Computed values

According to r²SCAN, LaEuN2 (space group R-3m) has a V/N of 17 Å³ per atom. According to r²SCAN, marcasite FeS2 (space group Pnnm) has a volumetric mass density of 4.93 g/cm^3, a ΔE vs. competing phases of -94 meV atom⁻¹ and a cohesive energy E_c of 4.04 eV/atom. In experiments on it, the density is 4.89 g/cm³ (marcasite, from specific gravity) and the cohesive energy is 3.92 eV per atom (marcasite). According to our DFT code (r²SCAN), Nb-doped WS2 (10^20.3 cm⁻³) grown at 1100 °C with an anion share of 0.7 has a log₁₀ of the free-hole density n_h in cm⁻³ of 20.30 and a dopant supersaturation of -0.362 eV. At the r²SCAN+rVV10 level, HgI3Cl (space group P1) shows a V/N of 36 Å³ per atom. According to PBE, Li3Ca3Cu2P2 (space group R3m) has a formation energy of -0.6 eV/atom. At the B3LYP-D3(BJ) level, B(CF3)Cl2 (100 °C) shows an energy at the saddle point on the oxide surface of 0.10 eV and an energy change for the reaction on oxide of -0.77 eV. At the PBEsol level, RhIn2 (space group Fddd) shows a V/N of 19 Å³ per atom. According to our DFT code (r²SCAN), CuInSe2 doped to 10^18 cm⁻³ with zinc and prepared at a growth temperature of 650 °C, a copper share of 1 and an anion share of 1 has a log₁₀ of the free-hole density n_h in cm⁻³ of 21.17, an acceptor level above the valence band maximum of 0.0386 eV, a log₁₀ of the charge carried by compensating defects in e per cm³ of 19.59 and a dopant supersaturation of -0.702 eV. According to r²SCAN, Ca2BeH6 (space group Fm-3m) has a hydrogenic donor ionization energy E_D of 40.70 meV, an a_B* of a hydrogen-like donor of 11.9 angstrom and an ε_static (point-charge screening) of 14.8. At the r²SCAN level, ZrBeBi (space group Cmcm) shows a formation energy of -0.3 eV/atom. At the r²SCAN level, tin in the (001) face of silicon at +3 percent strain with the bromine chemical potential set to Δμ = 0 eV shows a clearing threshold in Δμ of -1.11 eV and a distance to the nearest phase transition of 1.1 eV. At the r²SCAN level, Si2P2S (space group P4_2/mnm) shows a V/N of 23 Å³ per atom. According to PBEsol, Rh3PbGe2 (space group P2_1/c) has a volumetric mass density of 11.15 g/cm^3 and an electronic DOS g(E_F) of 0.35 per eV per atom. According to r²SCAN, a helium interstitial defect (He_i) in Ti2GaC MAX phase has a single-atom helium binding energy in the host of -1.90 eV, a ΔV_rel(He_i) of 4.6 Å³ and a change in total magnetic moment of the cell on adding one He atom of 0.00 Bohr magnetons. At the VASP (r²SCAN) level, Ga-doped Si (4×10¹³ cm⁻³) under +0.6% strain (remark: the next with an even envelope) shows an energy splitting to the next level of 30.4 meV. According to r²SCAN+rVV10, TlOCl (space group Pmmn) has a volumetric mass density of 6.78 g/cm^3, a ΔE vs. competing phases of -1 meV atom⁻¹ and a cohesive energy E_c of 3.06 eV/atom.